First-principles data

An inhibitor layer of trimethoxy(propyl)silane (bound by Si(nPr)(OMe)3 + H* → SiC5H13O2* + CH4O) on β-Si₃N₄(0001) with 6.0 × 10¹⁴ cm⁻² OH and 6.0 × 10¹⁴ cm⁻² NH (1.50 nm² cell) was studied in optB88-vdW//r2SCAN+rVV10 (remark: r2SCAN+rVV10 missed its lab check on layers' densities and losses; the slab has a lower form; this layer may not form), where its reaction energy per added molecule (from 0 to 0.7 per nm²) equals -0.98 eV, its reaction energy per added molecule (from 0.7 to 1.3 per nm²) equals -0.98 eV, its reaction energy per added molecule (from 1.3 to 2 per nm²) equals -1.06 eV and its reaction energy per added molecule (from 2 to 2.7 per nm²) equals 0.06 eV.

Within r2SCAN+rVV10 on rev-vdW-DF2 geometries, an ordered monolayer of the phosphonic acid C10H6F17O3P (R-PO(OH)2 → RPO3H* + ½ H2, R = 1H,1H,2H,2H-perfluorodecyl) on bare Au(111) substrate (remark: not checked against measurements; without the herringbone reconstruction; a small difference, which magnifies errors) is found to have a reaction energy per added molecule (on going from 2.29 to 2.75 per nm², negative if favourable) of -1.6 eV and a reaction energy per added molecule (on going from 2.75 to 3.43 per nm², negative if favourable) of -1.6 eV.

Within rev-vdW-DF2//r2SCAN+rVV10, an inhibitor layer of 1,2,4-triazole (bound by triazole → C2H2N3* + ½ H2) on clean copper (111) surface (1.48 nm² cell) (remark: r2SCAN+rVV10 missed its lab check on layers' densities and losses) is found to have a reaction energy per added molecule (from 0 to 0.7 per nm²) of -0.66 eV, a reaction energy per added molecule (from 0.7 to 1.3 per nm²) of -0.71 eV, a reaction energy per added molecule (from 1.3 to 2 per nm²) of -0.71 eV, a reaction energy per added molecule (from 2 to 2.7 per nm²) of -0.71 eV, a reaction energy per added molecule (from 2.7 to 3.4 per nm²) of -0.71 eV and a reaction energy per added molecule (from 3.4 to 4 per nm²) of -0.75 eV.

Within HSE06-D3(BJ)//r2SCAN+rVV10, an inhibitor layer of chlorotrimethylsilane (bound by SiMe3Cl + H* → SiC3H9* + HCl) on amorphous SiO₂ film surface with an areal OH density of 4.1/nm² (1.45 nm² cell) (remark: r2SCAN+rVV10 missed its lab check on layers' densities and losses; one patch of a glass that a learned potential made; the slab has a lower form; this layer may not form) is found to have a reaction energy per added molecule (from 0 to 0.7 per nm²) of -0.40 eV, a reaction energy per added molecule (from 0.7 to 1.4 per nm²) of -0.37 eV, a reaction energy per added molecule (from 1.4 to 2.1 per nm²) of -0.21 eV, a reaction energy per added molecule (from 2.1 to 2.8 per nm²) of 0.04 eV and a reaction energy per added molecule (from 2.8 to 3.4 per nm²) of 0.33 eV.

Within HSE06-D3(BJ)//r2SCAN+rVV10, an inhibitor layer of acetylacetone (enol) (bound by Hacac + OH* → C5H7O2* + H2O) on wz-CoO(0001) with 5.7 bridging OH nm⁻², as a model of the native oxide on cobalt (1.40 nm² cell) (remark: r2SCAN+rVV10 missed its lab check on layers' densities and losses) is found to have a reaction energy per added molecule (from 0 to 0.7 per nm²) of -0.86 eV, a reaction energy per added molecule (from 0.7 to 1.4 per nm²) of -0.85 eV, a reaction energy per added molecule (from 1.4 to 2.1 per nm²) of -0.90 eV, a reaction energy per added molecule (from 2.1 to 2.8 per nm²) of -0.62 eV and a reaction energy per added molecule (from 2.8 to 3.6 per nm²) of 0.35 eV.

An ordered monolayer of the carboxylic acid C13H23F3O2 (R-COOH → RCOO* + ½ H2, R = 12,12,12-trifluorododecyl) on bare Ru(0001) was studied in optB88-vdW on rev-vdW-DF2 geometries (remark: not checked against measurements; a small difference, which magnifies errors), where its reaction energy per added molecule (on going from 3.17 to 3.97 per nm², negative if favourable) equals -3.2 eV and its reaction energy per added molecule (on going from 3.97 to 4.54 per nm², negative if favourable) equals -3.3 eV.

Within optB88-vdW on rev-vdW-DF2 geometries, an ordered monolayer of the carboxylic acid C3H6O2 (R-COOH → RCOO* + H*, R = ethyl, H* on a surface anion) on bare monoclinic ZrO2(-111) (remark: not checked against measurements; a small difference, which magnifies errors) is found to have a reaction energy per added molecule (on going from 2.25 to 4.51 per nm², negative if favourable) of -1.7 eV.

Within r2SCAN+rVV10 on rev-vdW-DF2 geometries, an ordered monolayer of the phosphonic acid C11H25O3P (R-PO(OH)2 → RPO3H* + H*, R = undecyl, H* on a surface anion) on TiO₂ (anatase, (101) surface, no adsorbates) (remark: not checked against measurements; a small difference, which magnifies errors) is found to have a reaction energy per added molecule (on going from 2.58 to 3.45 per nm², negative if favourable) of -2.8 eV.

Within BEEF-vdW on rev-vdW-DF2 geometries, an ordered monolayer of the carboxylic acid C9H18O2 (R-COOH → RCOO* + ½ H2, R = octyl) on bare Mo(110) substrate (remark: not checked against measurements; a small difference, which magnifies errors; at one density or more, a carboxylate has bent over, and binds through its carbon too) is found to have a reaction energy per added molecule (on going from 3.58 to 4.09 per nm², negative if favourable) of -1.3 eV and a reaction energy per added molecule (on going from 4.09 to 4.77 per nm², negative if favourable) of -2.0 eV.

Within rev-vdW-DF2//r2SCAN+rVV10, an inhibitor layer of butyl(dimethylamino)dimethylsilane (bound by SiMe2(nBu)(NMe2) → SiC8H20N* + ½ H2) on clean tungsten (110) surface (1.48 nm² cell) (remark: r2SCAN+rVV10 missed its lab check on layers' densities and losses) is found to have a reaction energy per added molecule (from 0 to 0.7 per nm²) of -1.65 eV, a reaction energy per added molecule (from 0.7 to 1.3 per nm²) of -1.51 eV, a reaction energy per added molecule (from 1.3 to 2 per nm²) of -0.60 eV and a reaction energy per added molecule (from 2 to 2.7 per nm²) of 0.07 eV.

Within rev-vdW-DF2, an ordered monolayer of the carboxylic acid C19H38O2 (R-COOH → RCOO* + H*, R = octadecyl, H* on a surface anion) on bare monoclinic HfO2(001) (remark: not checked against measurements; a small difference, which magnifies errors; at one density or more, includes a rearrangement of the surface) is found to have a reaction energy per added molecule (on going from 2.53 to 3.79 per nm², negative if favourable) of -3.7 eV.

Within r2SCAN+rVV10, an inhibitor layer of (dimethylamino)trimethylsilane (bound by SiMe3(NMe2) + H* → SiC3H9* + C2H7N) on hydroxylated wurtzite ZnO(0001), with 5.6 bridging OH per nm² (1.44 nm² cell) (remark: this method missed its lab check on layers' densities and losses; this layer may not form) is found to have a reaction energy per added molecule (from 0 to 0.7 per nm²) of -1.04 eV, a reaction energy per added molecule (from 0.7 to 1.4 per nm²) of -1.09 eV, a reaction energy per added molecule (from 1.4 to 2.1 per nm²) of -1.17 eV, a reaction energy per added molecule (from 2.1 to 2.8 per nm²) of -1.23 eV and a reaction energy per added molecule (from 2.8 to 3.5 per nm²) of 0.61 eV.